Calculated properties

With r²SCAN, we obtain for Sn3SeS in #63 a ρ of 5.763 g/cm3, a mean nearest-neighbour (NN) spacing of 2.808 Å, a cell length a of 5.751 Å, a b-axis length of 16.35 Å, a lattice parameter c of 5.725 Å and an average distance from the Sn site to its first coordination shell of 3.268 Å.
With r²SCAN, we obtain for AuInSe2 in #160 a ρ of 8.544 g/cm3, a mean nearest-neighbour (NN) spacing of 2.768 Å, a cell length a of 3.927 Å, a lattice parameter c of 20.51 Å and an Au-site bond length averaged over the 6 nearest neighbours of 2.888 Å.